First-principles data

HF/trifluoroacetic acid at 150 °C and 15000 Pa by B3LYP-D3(BJ) saddle energies with OrbMol vibrations in Eyring rates (remark: the pressure is the additive's, beside 1,000 Pa of HF) -> additive-assisted fraction of the nitride etch rate 1, log10 of the nitride etching rate in nm min⁻¹ -0.06, decimal logarithm of the selectivity in favour of nitride 7.85